DFT results

Q: What does GGA-PBEsol give for Cr$_{V}$ (14-fold site) in V$_{2}$Ru$_{3}$Fe$_{3}$ in #160 (substitution level 1/8) (remark: doubtful)?
A: The energy of substitution is 0.95 eV.

Q: What does PET-OMat-S (machine-learned potential) give for Pb$_{Bi}$ in Pd$_{3}$Bi$_{3}$Sb in #148 (substitution level 1/12)?
A: The energy of substitution is 0.01 eV.

Q: What does rev-vdW-DF2 give for Zr substituting for Ta (site 1 of 4) in Ta15W in Pm-3m (1 in 30) (remark: doubtful: it includes the strain energy of another functional's geometry)?
A: The energy of substitution is 0.43 eV.

Task: estimate the HSE result for Pb$_{Ga}$ in Zr$_{5}$Co$_{2}$Ga in #140 (substitution level 1/4) (remark: doubtful: it includes the strain energy of another functional's geometry).
Answer: energy of substitution 0.57 eV

Task: estimate the PBEsol+D3 result for Si substituting for Al (site 2 of 7) in Al7P3As4 in R3m (1 in 21) (remark: doubtful: it includes the strain energy of another functional's geometry).
Answer: energy of substitution 1.68 eV

Q: What does GGA-PBEsol give for Y$_{Cd}$ in chalcopyrite CdSnAs$_{2}$ in #122 (substitution level 1/8)?
A: The energy of substitution is -0.87 eV.

Task: estimate the PET-OMat-S (machine-learned potential) result for Pt substituting for Pd (4-fold site) in BaPd2P2 in Cmme (1 in 12).
Answer: energy of substitution -0.09 eV

Task: estimate the HSE06+D3(BJ) result for As substituting for Se (site 3 of 5) in Hf2Pt2Se5Te3 in Pm (1 in 10) (remark: doubtful: it includes the strain energy of another functional's geometry).
Answer: energy of substitution 1.53 eV

Q: What does MACE-MPA-0 (machine-learned potential) give for Sc substituting for Zn in zinc-blende ZnS in F-43m (1 in 27)?
A: The energy of substitution is -1.70 eV.

Task: estimate the r2SCAN+D3(BJ) result for Sb substituting for Ge (site 2 of 2) in Pd2Ge in P31m (1 in 9).
Answer: energy of substitution 0.18 eV

Task: estimate the MS0 result for Mo$_{In}$ in φ-AgIn$_{2}$ in #140 (substitution level 1/16) (remark: doubtful: it includes the strain energy of another functional's geometry).
Answer: energy of substitution 2.72 eV

Task: estimate the BEEF-vdW result for F$_{N}$ (next to 6 Nb) in ZrNb$_{3}$N$_{4}$ in #187 (substitution level 1/16) (remark: doubtful: it includes the strain energy of another functional's geometry).
Answer: energy of substitution 1.34 eV